Crystal, System, Method, Remark, Result
splitting of adsorbed Ta(NH₂)I₂ into adsorbed Ta(NH)I₂ and one hydrogen adatom on the nitrogen-terminated (101̄1) plane of epsilon-phase TaN, -, rev-vdW-DF2, this method puts whole depositions too far uphill, reaction energy (each species adsorbed separately) -1.44 eV
SeH + SH dissociation channel of the isolated SeH(SH) molecule, -, r²SCAN-D4//ωB97X-D3(BJ), not checked against measurements, bond dissociation energy at 0 K 2.34 eV
F-terminated wurtzite ZnO(101̄0) with 11.9 F/nm², "ligand transfer F* + HCl → Cl* + HF, which hands Cl to a top Zn atom (originally bonded to 4 F and 1 O), periodic surface cell, 1.34 nm² in area", r²SCAN+rVV10, "the surface is metastable, as it has a lower form", Bader charge of the reacting F atom at the transition state -0.73 e; Bader charge of the reacting H atom at the transition state 0.51 e; Bader charge of the reacting Cl atom at the transition state -0.50 e
amorphous In2O3, "O atom (bonded to 4 In; 3.33 Å from the defect) at an O vacancy holding one H (charge +1; as H on metal; the missing O was bonded to 3 In; nearest metals In at 1.9 Å, In at 2.3 Å, In at 2.4 Å, In at 3.4 Å and In at 4.0 Å)", LAK on r²SCAN geometries, such values missed their lab check; a learned potential made the glass, quadrupole coupling C_Q of ¹⁷O 4.32 MHz
carbon-bridged OSG (SiCOH) with bridging CH₂:O = 1:3 (model Si₃₂C₁₆O₄₈H₃₂), "reaction Si-O + HCl → Si-Cl + H-O of one molecule with one Si-O bond, lowest located in a site search for this bond type", rev-vdW-DF2 on r²SCAN+rVV10 geometries, the same calculation in r2SCAN+rVV10 missed its lab check on reaction energies; the glass is a bond-switching model, "reaction energy (from the free gas and the empty glass, negative if favourable) 0.12 eV"
"Mg-Ta co-doped h-BN-like AlN (25% Mg, 12.5% Ta of cation sites), constrained to be planar", "lattice-matched in plane to wurtzite (0001), biaxially strained by +3%, one SQS supercell (Al₃₀Mg₁₂Ta₆N₄₈)", DFT-r2SCAN, not checked against measurements, lattice constant a 3.318 Å; lattice constant c 4.339 Å
interstitial Sn atom in sp²-bonded a-BN, "q = +2, midgap Fermi level, mean over the most stable site in each supercell", DD-PBE0 on r²SCAN geometries, not checked against measurements; the glass is a bond-switching model; the glass settled further in some cells; this method may prefer other sites, solution energy (against a free Sn atom) -2.47 eV
pristine ruthenium (0001) substrate, "C atom (bonded to 2 H, N and C; one of 2 alike) of intact adsorbed SiMe3(NEt2), surface coverage 0.99 nm⁻²", PBEsol ΔSCF on r²SCAN+rVV10 geometries, not checked against measurements, "core-level C 1s binding-energy shift (relative to C bonded to 2 H, N and C in gaseous SiMe3(NEt2), after adding the adsorbate-free surface's work function) -0.37 eV"
the reaction BH2OH* → BHOH* + H* on W(110), -, RPBE//rev-vdW-DF2, not checked against measurements, reaction energy (each species adsorbed separately) -0.28 eV
an isolated pair of neutral O and Sb atoms, "lowest electronic state found, the interaction energy over the bare nuclei's repulsion", scalar-relativistic r²SCAN, not checked against measurements, screening function (1.1 Å apart) 0.00744; screening function (1.2 Å apart) 0.00439; screening function (1.3 Å apart) 0.00224; screening function (1.4 Å apart) 0.000774; screening function (1.5 Å apart) -0.000187; screening function (1.6 Å apart) -0.000786
gas-phase dissociative electron attachment e⁻ + BH2(OSiMe3) → BH(OSiMe3) + H⁻, -, B2GP-PLYP-D3(BJ)//ωB97X-D3(BJ), not checked against measurements, thermochemical threshold energy at 0 K 3.76 eV
amorphous SiO₂ surface at a coverage of 4.1 OH per nm², "N atom (in C6H16HfN2; bonded to 2 C and Hf; one of 2 alike) of the adsorbed product of the step O-H* + O-Hf(NEtMe)3* → (O)2Hf(NEtMe)2* + HNEtMe (earlier: Hf(NEtMe)4 binds at O-H and loses NEtMe as HNEtMe), surface coverage 0.69 nm⁻²", r²SCAN+rVV10, "one small patch, and a learned potential made the glass; the surface is metastable, as it has a lower form; the product may have lower forms", shortest bond length N-C 1.45 Å; longest bond length N-C 1.46 Å; bond length N-Hf 1.99 Å; height above the adsorbate-free surface's top heavy atom 2.0 Å